DFT results

Calculations on NH2NH on Rh(211) with 9.4 preadsorbed NH per nm² (simulation cell of 1.07 nm² in the surface plane) with rev-vdW-DF2 yield a shortest interfacial N–Rh bond, adsorbate N to surface Rh of 2.04 Å, a max. N-H bond length (adsorbate) of 1.03 Å and a d_N–N of the adsorbed species of 1.43 Å.